Simulation summary

At the HSE06+D3 level, CSe2 (Cmce) (at 6 GPa) shows a volume of 21.1 Å³/atom. According to DFT-HSE06, intermetallic Ni2Al (#36) (at 2.5 GPa) has a volume of 11.5 Å³/atom. According to DFT-PBEsol, ordered In0.5Ga0.5N (#166) has a volume of 11.0 Å³/atom. At the DFT-PBEsol level, ordered Si0.5Ge0.5 (#4) (-3% uniaxial strain along [100]) shows a volume of 18.7 Å³/atom.